With r²SCAN, we obtain for orthorhombic SrCuO2 (uniaxial strain ∥ [010]: -2%) a mean atomic volume of 13.4 Å3/atom.

Calculations on CrZn3 [I4/mmm, No. 139] (AFM, alternating (100) planes) with GGA-PBEsol yield a theoretical bandgap of 0.00 eV.

With vdW-DF2, we obtain for MnRuBr6 [C2/m, No. 12] a N(E) within ~0.2 eV of E_F of 0.667 states/eV per atom, a spin polarisation near the Fermi level of -17.15 % and a highest spin moment of any atom of 4.049 μB.

With rev-vdW-DF2, we obtain for trifluoromethyl iodide [Cmc2_1, No. 36] (+1.5% biaxial strain parallel to (010)) an E_strain of 0.233 meV/atom and a mean in-plane stress (negative in compression) of 0.162 GPa.